DFT results

Formula, System, Functional, Remark, Result
gas-phase proton-transfer reaction TiI4 + HCl → TiClI3 + HI, -, ωB97M-V//ωB97X-D3(BJ), this method missed its lab check on activation energies, 298 K activation enthalpy for the singlet channel measured from the separated-reactant asymptote 59.5 kJ mol⁻¹
the gas-phase silylation CuI + SiH4 → Cu(SiH3) + HI, -, r2SCAN-D4//ωB97X-D3(BJ), not checked against measurements; the saddle lies below the separated products, 298 K activation enthalpy for the singlet channel measured from the separated-reactant asymptote 22.3 kJ mol⁻¹
gas-phase reaction Al(Me-amd)Cl2 → Al(CH3)Cl2 + CH3NCNCH3, "Me-amd: N,N'-dimethylacetamidinate", PBE0-D3(BJ), "the same calculation in ωB97M-V missed its lab check on main-group barriers; the saddle lies below the separated products; a bond opens before this saddle, over an unknown barrier", enthalpy barrier at 298 K for one step 249.2 kJ mol⁻¹; ΔS‡ at 298 K and 1 bar for one step 4 J/(mol K)
gas-phase ligand exchange via proton transfer TaCl5 + CH3CH(CH3)OH → Ta(CH3CH(CH3)O)Cl4 + HCl, -, PW6B95-D3(BJ)//ωB97X-D3(BJ), the same calculation in ωB97M-V missed its lab check on activation energies, 298 K activation enthalpy for the singlet channel measured from the separated-reactant asymptote -15.7 kJ mol⁻¹
the gas-phase reaction Ni(Me-amd)2 → NiH(Me-amd) + CH3NC(CH3)NCH2, "Me-amd: N,N'-dimethylacetamidinate", ωB97M(2)//ωB97M-V, "the same calculation in ωB97M-V missed its lab check on main-group barriers; the saddle lies below the separated products; a bond opens before this saddle, over an unknown barrier; the products need a change of spin", enthalpy barrier at 298 K for one step 115.5 kJ mol⁻¹
vapor-phase ligand metathesis of PtCl2(CO)2 with SiH2Cl2 giving PtHCl(CO)2 and SiHCl3, -, PW6B95-D3(BJ)//ωB97X-D3(BJ), not checked against measurements, 298 K activation enthalpy for the singlet channel measured from the separated-reactant asymptote 99.5 kJ mol⁻¹
abstraction reaction MoCl5 + H → MoCl4 + HCl in the gas phase, -, r2SCAN-D4//ωB97X-D3(BJ), the same calculation in ωB97M-V missed its lab check on activation energies, enthalpy barrier at 298 K with respect to the free reactants on the triplet potential energy surface -19.0 kJ mol⁻¹
gas-phase silylation CoCp2 + SiH4 → Co(SiH3)Cp + CpH, -, ωB97M-V//ωB97X-D3(BJ), not checked against measurements, "Δ‡H at 298 K (quartet path, vs. separated reactants) 166.4 kJ mol⁻¹"
the gas-phase protolysis RuOF4 + N2H4 → RuO(NH2NH)F3 + HF, -, ωB97M-V//ωB97X-D3(BJ), this method missed its lab check on activation energies, 298 K activation enthalpy for the singlet channel measured from the separated-reactant asymptote -64.9 kJ mol⁻¹
gas-phase reaction As(vinyl)3 → AsH(vinyl)2 + C2H2, -, r2SCAN-D4//PBE0-D3(BJ), not checked against measurements, one-step enthalpic barrier at 298 K 326.8 kJ mol⁻¹
reaction Rh(CH2CHCH2)3(g) + SiH4(g) → Rh(CH2CHCH2)2(SiH3)(g) + CH3CHCH2(g), -, PW6B95-D3(BJ)//ωB97X-D3(BJ), "not checked against measurements; part of the path wasn't followed, so the barrier may be higher", 298 K activation enthalpy for the singlet channel measured from the separated-reactant asymptote 57.0 kJ mol⁻¹
the gas-phase addition MoO2F2 + SiH4 → MoH(O)(SiH3O)F2, -, CCSD(T)//ωB97X-D3(BJ), "not checked against measurements; its basis overbinds saddles with such heavy atoms, so the barrier is probably too low", 298 K activation enthalpy for the singlet channel measured from the separated-reactant asymptote 76.2 kJ mol⁻¹